First-principles data

crystal & system & method & remark & binding energy Eb of the chlorine 2p3/2 level with respect to the vacuum level of the surface without adsorbates (calibrated to one measured line) [eV] \\
\hline
Si(100)-(2×1), with one H on each dimer atom & Cl atom (in Cl3In; bonded to In, and to Si of the surface) of reacted InCl3 (inserted into a surface Si-Si bond), coverage 0.85 per nm² & PBEsol ΔSCF on r2SCAN+rVV10 geometries & its lab check passed, but had no case like this; other products may be lower & 204.32 \\